DFT results

Task: estimate the DFT (PBEsol) result for AuSbTe2 in R3m.
Answer: lowest optical phonon at the zone centre (negative if imaginary) 76.44 cm⁻¹